First-principles data

SnCl3 [R-3c] | r2SCAN+rVV10 | shear modulus 12 GPa | Young's modulus 29 GPa